First-principles data

crystal; space group; case; functional; result
BaCoF6; R-3m; -; BEEF-vdW; largest on-site spin moment 0.745 Bohr magnetons
Mn2Zn5; -; (001)-oriented slab, about 10 Å thick ({11-23} on the underlying hexagonal axes), with Cr for the outermost Mn; GGA-PBEsol; "mean nearest-neighbor separation 2.566 Å; geometric thickness (center to center of the outermost atoms) 9.339 Å; distance from a substituted site to the nearest host atom in the film 2.658 Å"